| Crystal | Space group | Case | Method | Remark | Result |
|---|---|---|---|---|---|
| Cu$_{8}$Si | I4/mmm, no. 139 | Ni$_{\mathrm{i}}$ | DFT (r2SCAN) | with the framework broken | E$_{bind}$ (single Ni interstitial) -2.21 eV |
| Ho$_{2}$Ir$_{2}$Zn | Immm, no. 71 | (112) facet | DFT (r2SCAN) | - | WF 3.61 eV |
| ordered AlAs$_{0.25}$P$_{0.75}$ | Amm2, no. 38 | - | r²SCAN+rVV10 | - | net magnetic moment μ 0.00 Bohr magnetons per atom |
| Mn$_{2}$Ni | Pnma, no. 62 | - | DFT (r2SCAN) | - | bulk modulus B 114 GPa |
| Ba$_{8}$Ca$_{7}$MgMo$_{8}$O$_{48}$Sr$_{8}$ | F$\bar{4}$3m, no. 216 | - | DFT (r2SCAN) | - | average volume per atom 14.2 Å3/atom |
| AlCuP$_{2}$Se$_{6}$ | P312, no. 149 | - | r²SCAN+rVV10 | - | area-normalized exfoliation energy 17.3 meV/Å² |
| Pd$_{2}$Sc | Fddd, no. 70 | - | DFT (r2SCAN) | - | average volume per atom 16.6 Å3/atom |
| BaCoO$_{2}$ | P3$_{1}$21, no. 152 | - | DFT (r2SCAN) | - | maximum local moment m$_{max}$ 2.22 μB; μ$_{0M}$ 0.00 T; energy of the lowest non-ferromagnetic order relative to the ferromagnetic state -125 meV per magnetic atom |
| F$_{48}$NiRu$_{8}$Sr$_{7}$ | P1, no. 1 | - | DFT (r2SCAN) | - | calculated density 4.64 g/cm^3; E$_{hull}$ (compound itself excluded from the hull) 18 meV/atom; E$_{coh}$ 4.47 eV atom⁻¹ |
| Hf$_{3}$O | R$\bar{3}$c, no. 167 | (10$\bar{1}$0) facet | r²SCAN+rVV10 | - | surface energy γ 2.39 J m⁻² |
| BiCl$_{4}$Rb | Cmc2$_{1}$, no. 36 | - | r²SCAN+rVV10 | - | average volume per atom 32.6 Å3/atom |
| ordered Ba$_{0.25}$Sr$_{0.75}$O | Pm$\bar{3}$m, no. 221 | - | hybrid DFT (HSE06) | - | average volume per atom 18.2 Å3/atom |
| ordered LaTe$_{0.75}$S$_{0.25}$ | R$\bar{3}$m, no. 166 | - | DFT (r2SCAN) | - | bulk modulus B 62 GPa |
| CoNd₂NiO₆ | P2₁/c | - | HSE06, on the structure from r²SCAN, of the electrons alone, at long wavelengths | - | optical anisotropy Δn 0.044; refraction index 2.778 |
| NaInCl$_{4}$ (sodium tetrachloroindate) | C2/m, no. 12 | - | G0W0 from r²SCAN (with r²SCAN's spin-orbit coupling added) | - | calculated minimum direct band gap (G0W0+SOC) 6.05 eV; calculated difference between the direct and fundamental band gaps (G0W0+SOC) 0.03 eV |
| Zr3Te2 | I4/mmm | - | optB86b-vdW | - | sliding barrier ΔE$_{slide}$ 9.16 meV/Å²; sliding barrier ΔE$_{slide}$ (larger value if there are two inequivalent gaps) 9.16 meV/Å² |
| Al2Si2O7 | C2/c | interstitial Mg | the study of a defect (r²SCAN, against HSE06's band edges) | - | defect formation energy E$_{f}$ (E$_{F}$ at midgap, most favorable chemical potentials) 1.65 eV; formation energy of the interstitial with the Fermi level at midgap, referenced to the pure element -0.11 eV |
| AlGeTe | R$\bar{3}$m, no. 166 | - | DD-r²SCANH with spin-orbit coupling | - | calculated E$_{g}$ 1.35 eV |
| InSi$_{24}$Ta$_{11}$ | C2, no. 5 | - | DFT (r2SCAN) | - | average volume per atom 14.6 Å3/atom |
| C$_{3}$Cr$_{2}$Hf$_{2}$ | C2/m, no. 12 | - | r²SCAN+rVV10 | - | average volume per atom 11.7 Å3/atom |
| Co$_{2}$Re$_{5}$ | R$\bar{3}$m, no. 166 | - | DFT (r2SCAN) | - | maximum local moment m$_{max}$ 1.88 μB; μ$_{0M}$ 0.54 T; abs(P(E$_{F}$)) 5 %; energy of the lowest non-ferromagnetic order relative to the ferromagnetic state 5 meV per magnetic atom |
| CuLaSi | P6$_{3}$/mmc, no. 194 | (10$\bar{1}$3) facet | DFT (r2SCAN) | - | WF 3.01 eV |
| Pd2AuBi | Pmma | - | r²SCAN+rVV10 | - | shear elastic modulus 25 GPa; elastic modulus (E) 70 GPa |
| Sc2Mn12Si7 | P-6 | - | DFT (r2SCAN) | the magnetic order is undecided | net magnetic moment μ 0.04 Bohr magnetons per atom |
| Sc3CuN | Imma | - | DFT (r2SCAN) | - | bulk modulus B 117 GPa |
| O$_{3}$SiV | C2/c, no. 15 | (110) facet | DFT (r2SCAN) | - | surface energy γ 1.32 J m⁻² |
| NiRhTe$_{4}$ | C2/m, no. 12 | (31$\bar{1}$) facet, sites: 2 | the study of adsorption in the RPA (on RPBE's orbitals and structures) | - | ΔE$_{RPA}$ (top − best non-top site) for O adsorption 0.19 eV |
| H$_{3}$AsO$_{3}$ (arsenious acid) | R3, no. 146 | - | hybrid DFT (HSE06) | - | average volume per atom 13.6 Å3/atom |
| Ca$_{2}$FP | R$\bar{3}$m, no. 166 | - | DFT (r2SCAN) | - | net magnetic moment μ 0.00 Bohr magnetons per atom |
| NaLiBeF4 | Pnma | - | hybrid DFT (HSE06) | - | calculated E$_{g}$ 9.97 eV |
| CdZn2Te3 | Cc | - | hybrid DFT (HSE06) | - | valence-band N$_{v}$*K* at the HSE06 level 1.6; smallest eigenvalue of the HSE06 hole effective mass tensor 0.47 m₀; largest eigenvalue of the HSE06 hole effective mass tensor 0.51 m₀; minimum vertical separation between the two highest valence bands near the VBM (HSE06) 0.01 eV; assured p-type complexity factor at the HSE06 level 1.6; assured HSE06 hole DOS effective mass 0.68 m₀ |
| NbSn$_{2}$ | P6$_{2}$22, no. 180 | (11$\bar{2}$1) facet | RPBE | - | RPBE adsorption energy of N -0.95 eV |